DFT results

When the short-circuited TiN(111)/Pca2_1-Hf₀.₅Zr₀.₅O₂(001)/TiN(111) heterostructure with each electrode terminated by its Ti plane (8 cation planes thick, ordered alloy, rock-salt TiN strained to fit the film, abrupt single-domain model, polarization counted from cubic fluorite, with 1 O removed for each outermost cation at its top interface, polarized away from the top interface) is calculated with PBEsol with a finer k-mesh on r2SCAN+rVV10 geometries (remark: not checked against measurements; an energy is sensitive to spin; the film became distorted at an interface; the reference film became distorted at an interface; includes any change in the interface's reconstruction), the uncorrected energy cost of removing oxygen from the stoichiometric interface, with O₂ at 0 K as reference is 5.34 eV per O removed.
When a shorted metal-ferroelectric-metal structure of Pca2_1 Hf₀.₅Zr₀.₅O₂(111) with Ru(0001) as top and bottom electrodes (6 cation planes thick, ordered alloy, hcp Ru strained to fit the film, abrupt single-domain model, polarization counted from cubic fluorite, with 1/2 O removed for each outermost cation at its top interface, polarized toward the top interface) is calculated with RPBE on r2SCAN+rVV10 geometries (remark: not checked against measurements; includes any change in the interface's reconstruction), the uncorrected energy cost of removing oxygen from the stoichiometric interface, with O₂ at 0 K as reference is 3.05 eV per O removed.
When a shorted capacitor of polar (Pca21) Hf0.5Zr0.5O2 (001) between Mo(110) electrodes (8 cation planes thick, ordered alloy, bcc Mo strained to fit the film, abrupt single-domain model, polarization counted from cubic fluorite, with 1 O removed for each outermost cation at its top interface, polarized toward the top interface) is calculated with LDA on r2SCAN+rVV10 geometries (remark: not checked against measurements; includes any change in the interface's reconstruction), the uncorrected energy cost of removing oxygen from the stoichiometric interface, with O₂ at 0 K as reference is 4.96 eV per O removed.
We ran LDA on r2SCAN+rVV10 geometries on a shorted metal-ferroelectric-metal structure of Pca2_1 Hf₀.₅Zr₀.₅O₂(001) with W(110) as top and bottom electrodes (8 cation planes thick, ordered alloy, bcc W strained to fit the film, abrupt single-domain model, polarization counted from cubic fluorite, with 1/6 O removed for each outermost cation at its top interface, polarized away from the top interface) (remark: not checked against measurements; includes any change in the interface's reconstruction) and found that its uncorrected energy cost of removing oxygen from the stoichiometric interface, with O₂ at 0 K as reference is 4.59 eV per O removed.